r²SCAN+rVV10 run on Bi2 Ge1 Te4 in R-3m, rhombohedral, Ca replacing Bi, 1 out of 8 finished: lattice constant a = 4.316 Å, lattice constant c = 41.83 Å, mean distance from the doped site to its 6 nearest neighbours = 3.146 Å, change in volume per atom = -1.204 %
r²SCAN run on Ta6NbMo in Cmmm, W substituting for Mo, 1 in 4 finished: density of states within about 0.4 eV of the Fermi level = 1.196 states/eV per atom
PET-OMat-S+D3(BJ) (machine-learned potential) run on strontium platinum hydride SrPtH4 in Immm, orthorhombic (remark: without LO-TO splitting) finished: top optical phonon = 2071 cm-1
HSE run on intermetallic Mg3Y3Au2Cu (10-10) in P-62m, hexagonal, d_slab = 19.6 Å finished: work function = 3.20 eV
HSE run on Br1 Li1 O2 Po1 (0 0 1) in P21/m, monoclinic, d_slab = 21.5 Å finished: calculated band gap = 2.85 eV
PET-OMat-S (machine-learned potential) run on niobium cobalt bismuth antimonide Nb6Co2BiSb in Pm, monoclinic finished: bulk modulus = 136 GPa
BEEF-vdW run on ScHfIrCo in F-43m, (110) surface, 4.5 Å film finished: work function = 3.96 eV
r²SCAN run on FeCo6Ga3 in P21/m, (010) surface, 6.0 Å film finished: mean distance to the nearest neighbour = 2.407 Å, distance between the film's outermost nuclei = 4.461 Å, shortest distance between two atoms = 2.366 Å
r²SCAN run on P1 Sb2 Y3 (1 1 0) in I4/mmm, tetragonal, d_slab = 11.9 Å finished: calculated band gap = 0.00 eV
r²SCAN run on FeTeO3F in P21/c, neutral O vacancy (site 3 of 3), 48-atom cell (remark: not the ground state) finished: mean outward shift of the defect site's first shell of neighbours = 0.391 Å, largest shift of a host atom = 0.570 Å
r²SCAN run on cobalt monoaluminide (0 0 1) in P213, cubic, d_slab = 9.1 Å (remark: doubtful) finished: work function = 4.44 eV
r²SCAN run on magnesium carbodiimide (1 1 0) in I-42d, tetragonal, d_slab = 12.6 Å (remark: doubtful: the cells may differ in a second way, such as a distortion that only some of them made, so their differences needn't come from the stated change) finished: ionization energy = 6.59 eV